Simulation summary

DFT (r2SCAN) predicts that BaCaPd2O5 (space group Cmcm) has a calculated density of 6.08 g cm⁻³, an E_hull (compound itself excluded from the hull) of 117 meV per atom, an energy of cohesion of 4.63 eV/atom and a total DOS at the Fermi energy of 0.23 per eV per atom. DFT (r2SCAN) gives Fe3Hf (space group R-3m) a magnetic moment of 1.51 μB/atom. r2SCAN+rVV10 gives Mn5CP2 (space group Cmcm) a calculated density of 5.62 g cm⁻³, an E_hull (compound itself excluded from the hull) of 191 meV per atom, an energy of cohesion of 4.28 eV/atom and a total DOS at the Fermi energy of 0.39 per eV per atom. DFT (r2SCAN) predicts that Mn2Ga5 (space group P4/mbm) has a calculated density of 7.32 g cm⁻³, an E_hull (compound itself excluded from the hull) of 18 meV per atom, an energy of cohesion of 3.10 eV/atom and a total DOS at the Fermi energy of 0.35 per eV per atom. r2SCAN+rVV10 predicts that CoMn2S3 (space group I-42d) has an average volume per atom of 19.8 Å3/atom. DFT (r2SCAN) gives FeMgY4 (space group F-43m) a formation energy per atom of 0.04 eV/atom. r2SCAN+rVV10 predicts that Sc2GeS5 (space group Pmmn) has a calculated density of 3.13 g cm⁻³, an E_hull (compound itself excluded from the hull) of 28 meV per atom and an energy of cohesion of 4.99 eV/atom. DFT (r2SCAN) predicts that Mn2Hf3MoN3 (space group P4/nmm) (remark: the magnetic order is undecided) has a magnetic moment of 0.10 μB/atom. DFT (r2SCAN) gives Al3Pd2O7 (space group C2/m) an average volume per atom of 10.2 Å3/atom. r2SCAN+rVV10 gives Ir2CoS5 (space group I-4) (remark: the magnetic order is undecided) a maximum on-site magnetic moment of 2.06 Bohr magnetons, a μ_0M_s of 0.10 T, an unsigned degree of spin polarisation at EF of 53 % and an energy of the lowest non-ferromagnetic order relative to the ferromagnetic state of -2 meV per magnetic atom. AFQMC on cohesion (with the RPA's size correction) predicts that Li3C2Br (space group Cm) has an auxiliary-field QMC cohesive energy E_coh of 4.19 eV/atom and a fraction of the cohesive energy due to electron correlation of 28 %. DFT (r2SCAN) gives RhCo3Fe3Mn (space group P4/mbm) a formation energy per atom of -0.24 eV/atom.